Computed values

Crystal	Symmetry	Case	Functional	Remark	Result
AsBi<sub>3</sub>P<sub>2</sub>	Cm, no. 8	-	HSE06+D3(BJ)	doubtful: the cell and its end members may not have kept one structure	excess enthalpy over a mechanical mixture of Cm AsP<sub>5</sub> and Cm AsBi<sub>5</sub> 56.61 meV per atom
In5Ga2Sb3As4	R3m	-3.6% uniaxial strain along [0001]	r2SCAN	without LO-TO splitting	maximum zone-center phonon frequency (no LO-TO splitting) 257 cm-1
SrCaNb<sub>2</sub>B<sub>8</sub>	Immm, no. 71	-	PET-OMat-S (machine-learned potential)	-	isotropic shear modulus μ (Hill approximation) 163.1 GPa; Young's modulus (Voigt–Reuss–Hill average) 375.8 GPa; Poisson's ratio from the Hill-averaged bulk and shear moduli 0.152; polycrystalline longitudinal sound velocity 8.857 km s⁻¹; isotropic aggregate V<sub>S</sub> 5.675 km s⁻¹; elastic Debye temperature θ<sub>D</sub> 836.4 K
PbSn<sub>2</sub>Te<sub>2</sub>Se	C2, no. 5	-	HISS+SOC	-	computed E<sub>g</sub> (direct) 0.369 eV
BeCdO<sub>2</sub>	I-42d, no. 122	at 6 GPa	r2SCAN+D3(BJ)-ATM	-	minimum optical phonon frequency ω<sub>min</sub> at the Γ point (imaginary modes negative) 125.6 cm-1; relative permittivity ε<sub>r</sub> (electronic contribution, averaged over directions) 4.219; n<sub>∞</sub> (orientational average) 2.054; optical anisotropy Δn (n<sub>e</sub> − n<sub>o</sub>) -0.010
V<sub>2</sub>Ni<sub>2</sub>PtPd	Pmm2, no. 25	-1.5% biaxial strain in the (100) plane, other dimensions held	PBEsol	-	electronic DOS in a window of about ±0.2 eV centered on the Fermi energy 0.813 states/eV per atom; E(ε) − E(0) 10.39 meV per atom; avg. in-plane stress (+ = tension) -9.231 GPa
Ba<sub>4</sub>TeSe<sub>3</sub>	R-3m, no. 166	-	r2SCAN+D4	-	hole eff. mass (directional harmonic avg.) 0.671 m_0
Ag<sub>3</sub>TaS<sub>3</sub>Se	R3m, no. 160	-	PBEsol	-	B<sub>0</sub> 28 GPa
Nb<sub>3</sub>B<sub>4</sub>	Immm, no. 71	+1.5% shear strain between [010] and [001]	PBEsol	-	minimum optical phonon frequency ω<sub>min</sub> at the Γ point (imaginary modes negative) 199.8 cm-1
NbS<sub>2</sub>F<sub>2</sub>	P-1, no. 2	-	PBEsol+DMFT	-	computed band gap 1.87 eV
Al<sub>4</sub>P<sub>2</sub>AsSb	R3m, no. 160	-	r2SCAN	-	a 4.025 Å; lattice constant c 39.61 Å; mass per unit volume 3.285 g/cm^3; average nearest-neighbor distance 2.425 Å; shortest bond length from Sb to its first coordination sphere 2.566 Å; longest Sb–X distance (X = first-shell neighbor) 2.656 Å
TaCoSn	F-43m, no. 216	on the lattice of VCoSn	HSE06	-	minimum optical phonon frequency ω<sub>min</sub> at the Γ point (imaginary modes negative) 217.2 cm-1
CdTlAs<sub>3</sub>O<sub>6</sub>	R3, no. 146	-	SevenNet-0 (machine-learned potential)	-	minimum optical phonon frequency ω<sub>min</sub> at the Γ point (imaginary modes negative) 32.27 cm-1
ScZr<sub>4</sub>Mg	Cmmm, no. 65	-	r2SCAN	-	a 4.703 Å; b 14.74 Å; lattice constant c 4.050 Å; mass per unit volume 5.136 g/cm^3; average nearest-neighbor distance 3.068 Å
Cd2MnS3	P63mc	on the lattice of Cd2ZnS3	PBEsol+DMFT	-	maximum PM-phase persistent d-shell moment 4.796 μB; max. instantaneous d moment 4.817 μB
CaMgTl<sub>2</sub>I<sub>6</sub>	Pm, no. 6	-	r2SCAN+rVV10+SOC	-	ΔH<sub>f</sub> -1.37 eV atom⁻¹